Calculated properties

monoclinic ZrO<sub>2</sub> [P2<sub>1</sub>/c], point defect Rh<sub>Zr</sub>, charge -2, spin 1/2, about C1 symmetry, nucleus: Zr with 7 O at 1.98 to 2.27 Å, 3.26 Å from the atom with the most spin
functional: r²SCAN on HSE06 geometries
remark: not checked against measurements; this charge is never the stable one
e²qQ/h (⁹¹Zr): -35.0 MHz